Computed values

KLi2LuSb2(11-20) slab (P-3m1, no. 164), 11.5 Å film
functional: LDA
ionization energy: 3.8 eV

AsBa3Na3Sb2, thin (10-10)-oriented layer, about 7 Å thick (on the ordered crystal's own axes), with Sr for the outermost Ba
functional: mBEEF
ionization energy: 3.4 eV

K2Li2SnTe4, (110) film, about 9 Å thick (on the ordered crystal's own axes), with Se for the outermost Te
functional: N12-SX
ionization energy: 5.8 eV

HfZrSn2S8 (I-4m2), (100) surface, 12.5 Å film
functional: LDA
ionization energy: 6.0 eV

Hf2S2Se4Zr (C2/m, no. 12), 2D sheet, 2 layers
functional: rVV10
ionization energy: 5.9 eV

GaInTe2 (P3m1, no. 156), 2D sheet, 1 layer
functional: rev-vdW-DF2
remark: doubtful
ionization energy: 5.5 eV

BiCuO3(001) slab (P21/c, no. 14), 8.4 Å film
functional: r2SCAN
ionization energy: 5.6 eV

Al4As4GaP(100) slab (Imm2, no. 44), 8.0 Å film
functional: HSEsol
ionization energy: 5.9 eV

In3La2Te6Y(010) slab (C2/m, no. 12), 6.7 Å film
functional: r2SCAN
ionization energy: 3.7 eV

uranyl metaborate, substitutional Si impurity at the B site in a sheet, 1 in 6
functional: HISS
ionization energy: 5.2 eV

VMoNbS6, neutral S vacancy (next to 1 Nb and 2 V) in a sheet, 27-atom cell
functional: HSE06
remark: doubtful: the k-points may have missed a band edge, or a crossing of bands
ionization energy: 6.3 eV

Hf2Se6Sn, 2D sheet
functional: r2SCAN+rVV10
ionization energy: 6.2 eV